Simulation summary

Crystal	Symmetry	Theory	Electron mass m* in the basal (ab) plane [m_0]	Electron effective mass along c [m_0]
Mg(OH)Cl	P63mc	r2SCAN+rVV10	0.45	0.36